First-principles data

Crystal  Symmetry  System  Method  Remark  Result
Ga$_2$VO$_4$  Imma  -  HSE06 hybrid DFT  -  computed smallest direct gap 0.82 eV; crystallographic density D$_x$ 5.81 g/cc; energy above the convex hull of competing phases 58 meV per atom
VAu$_7$  Fm$\bar{3}$m  -  r²SCAN+rVV10  -  crystallographic density D$_x$ 17.39 g/cc; energy above the convex hull of competing phases 86 meV per atom; cohesive energy 3.93 eV/atom; DOS(E$_F$) 0.43 per eV per atom
FeB-type LaSi  -  (010) surface plane  r2SCAN meta-GGA  -  work function φ 2.8 eV
BaNd$_4$Se$_6$  Cmcm  -  r²SCAN+rVV10  -  cell volume per atom 29 Å3/atom
NaAg3TiSe4  P-43m  -  HSE06 hybrid DFT  -  computed energy gap 2.2 eV
Al$_2$Hf$_5$N$_3$  R$\bar{3}$m  (10$\bar{1}$1) surface plane  r2SCAN meta-GGA  -  surface energy γ 2.0 J/m2
CsUSbO$_6$  Imma  -  HSE06 hybrid DFT  -  computed energy gap 3.3 eV
AgHg$_2$InS$_4$  Cm  -  HSE06 hybrid DFT  -  computed smallest direct gap 0.69 eV; computed band gap in the presence of spin-orbit coupling 0.68 eV
BaSrTa$_2$O$_7$  Cmcm  -  r²SCAN+rVV10  -  crystallographic density D$_x$ 7.42 g/cc; energy above the convex hull of competing phases 19 meV per atom; cohesive energy 7.07 eV/atom
Ag$_2$GaBS$_4$  I$\bar{4}$  -  r²SCANh  -  computed energy gap 2.8 eV
ZnMnSn$_2$O$_6$  R3  -  r2SCAN meta-GGA  -  cell volume per atom 12 Å3/atom
Mn3Co4Si  R-3m  -  r2SCAN meta-GGA  38% if the elements aren't told apart  fraction of the Wulff shape covered by the predominant {hkl} family 32 %